| Compound | Theory | Remark | Result |
|---|---|---|---|
| Al(CH3)Cl2* dissociation to Al(CH3)Cl* + Cl* at the (111) surface of nickel | harmonic transition-state theory on optB88-vdW//rev-vdW-DF2 | the same calculation in rev-vdW-DF2 missed its lab check on barriers; a bond is so stretched that an adsorbate may be little more than its pieces | log10 of the forward rate constant in s⁻¹ (200 °C) 12.4; log10 of the forward rate constant in s⁻¹ (300 °C) 12.5; log10 of the forward rate constant in s⁻¹ (400 °C) 12.5 |
| gas-phase reaction MgClBr → MgCl + Br | a collision-limit estimate on ωB97M(2)//PBE0-D3(BJ) | not checked against measurements | log10 of an upper bound on the high-pressure rate constant in s⁻¹ (200 °C) -26.7; log10 of an upper bound on the high-pressure rate constant in s⁻¹ (300 °C) -19.2; log10 of an upper bound on the high-pressure rate constant in s⁻¹ (400 °C) -14.0 |
| gas-phase reaction TaCl5(CO) → TaCl5 + CO | ωB97M(2)//PBE0-D3(BJ) | not checked against measurements | bond dissociation enthalpy at 298 K 38.6 kJ/mol |
| CH3C* → CH3* + C* on the Ni-terminated δ-Ni2Si(100) surface (b < a < c) | rev-vdW-DF2 | this method missed its lab check | activation barrier from the adsorbed reactant 1.29 eV |